Calculated properties

Calculations on an O atom (bonded to 1 In, 1 Ga and 2 Zn; 3.50 Å from the defect) at an O vacancy holding one H (charge -1; as H on metal; the missing O was bonded to 1 Ga and 3 Zn; nearest metals Zn at 1.8 Å, Zn at 1.9 Å, Zn at 2.0 Å, Ga at 3.0 Å and In at 3.3 Å) in amorphous InGaZnO$_4$ with LAK on r2SCAN geometries (remark: such values missed their lab check; a learned potential made the glass; it may ionize in a larger cell; metals trap two of the electrons, and in HSE06 such forms are almost never as stable as charge +1) yield a ¹⁷O C_Q of -2.24 MHz.